Simulation summary

monoclinic ZrO2, C_O–Va_O, charge -1, spin 1/2, on the O site with 4 Zr at a mean 2.21 Å and the O site with 3 Zr at a mean 2.09 Å, about C1 symmetry, nucleus: Zr with 5 O at 2.11 to 2.20 Å and 1 C at 2.12 Å, 4.15 Å from the atom with the most spin by PBEsol on HSE06 geometries (remark: hardly checked against measurements for such a metal; much of the isotropic part may be the PAW potential's error; the isotropic part is numerically unsure by about 3 MHz; the orbital term is left out, and may be large; the isotropic part lacks core polarization) → ⁹¹Zr isotropic hyperfine coupling constant -18.5 MHz
ordered Hf0.5Zr0.5O2 in Pc, point defect Al_Zr, polar orthorhombic phase, Hf and Zr in alternate (001) planes, charge +1, spin 1, about C1 symmetry, nucleus: Zr with 7 O at 2.00 to 2.51 Å, 2.51 Å from the atom with the most spin by DD-PBE0 on HSE06 geometries (remark: a lower, rearranged state exists; the isotropic part is numerically unsure by about 3 MHz; the isotropic part lacks core polarization) → ⁹¹Zr isotropic hyperfine coupling constant 2.18 MHz